Computed values

Formula, Space group, Theory, C44 [GPa]
SrMg₂N₂, No. 164, PET-MAD-S 1.6 (machine-learned potential), 84.11